Calculated properties

amorphous InGaZnO4 of low density (5.24 g/cm³), Zn atom (neighbours O at 1.96, 1.98 and 1.98 Å; nearest metal Zn at 2.94 Å; 1.77 Å from the defect) at an O vacancy (charge +1; the missing O was bonded to 2 Ga and 1 Zn; nearest metals Zn at 1.8 Å, Ga at 1.8 Å, Ga at 2.8 Å, Ga at 3.7 Å and In at 3.9 Å) by LAK on r2SCAN geometries (remark: a learned potential made the glass; this form is never the stable one in HSE06) → net s spin on the atom (in its PAW sphere) 0.018 electrons, net p spin on the atom (in its PAW sphere) 0.021 electrons, net d spin on the atom (in its PAW sphere) 0.014 electrons